ecandrewsite (ZnTiO$_{3}$)
functional: WC
ΔE$_{f}$: -2.59 eV/atom
expt.: formation enthalpy -309.1 kcal/mol (298 K)

Ge1 Si1 Sn2 (space group P$\bar{6}$m2, #187)
functional: r2SCAN
ΔE$_{f}$: 0.09 eV/atom

MnCo$_{3}$Al$_{2}$ intermetallic (space group P4/mmm, #123)
functional: SevenNet-l3i5 (machine-learned potential)
ΔE$_{f}$: -0.44 eV/atom

MgSc$_{3}$Cu$_{2}$ intermetallic (space group P4/mmm, #123)
functional: PET-OMat-S (machine-learned potential)
ΔE$_{f}$: -0.19 eV/atom

strontium osmium iron oxide (SrOsFeO$_{6}$) (space group P$\bar{3}$1m, #162)
functional: mBEEF
remark: not the ground state; doubtful: it includes the strain energy of another functional's geometry
ΔE$_{f}$: -1.64 eV/atom

Ni$_{7}$Co intermetallic (space group R$\bar{3}$m, #166)
functional: r2SCAN
ΔE$_{f}$: 0.09 eV/atom

yttrium platinum boride (YPt$_{3}$B$_{2}$) (space group P6/mmm, #191)
functional: RPA@r2SCAN
ΔE$_{f}$: -0.58 eV/atom

silver cobalt oxide (AgCoO$_{2}$) (space group R$\bar{3}$m, #166)
functional: PBEsol
ΔE$_{f}$: -0.74 eV/atom

calcium lead copper oxide (CaPbCu$_{4}$O$_{6}$) (space group Pmm2, #25)
functional: MACE-MPA-0 (machine-learned potential)
ΔE$_{f}$: -1.15 eV/atom

As1 Ge1 La4 Se2 (space group P2/m, #10)
functional: OFR2
remark: doubtful: it includes the strain energy of another functional's geometry
ΔE$_{f}$: -1.81 eV/atom

lead mercury selenide (PbHgSe$_{2}$) (space group C2/m, #12)
functional: HSE06
remark: doubtful: it includes the strain energy of another functional's geometry
ΔE$_{f}$: -0.34 eV/atom

Zr3CrAl2C2 (space group P3m1)
functional: PET-OMat-S (machine-learned potential)
ΔE$_{f}$: -0.51 eV/atom

Sr2AgTl (space group P21/m)
functional: PET-OMat-S (machine-learned potential)
remark: doubtful: it relaxed to a cell whose proportions differ from the given one's by over 8%
ΔE$_{f}$: -0.33 eV/atom

Al3 Cu1 P2 Te2 (space group P$\bar{4}$m2, #115)
functional: MS2
remark: doubtful: it includes the strain energy of another functional's geometry
ΔE$_{f}$: -0.53 eV/atom

As1 Ga1 In3 P3 (space group Amm2, #38)
functional: PET-OMat-S (machine-learned potential)
ΔE$_{f}$: -0.24 eV/atom

In2 P1 Sb1 (space group P$\bar{4}$m2, #115)
functional: LDA
ΔE$_{f}$: 0.11 eV/atom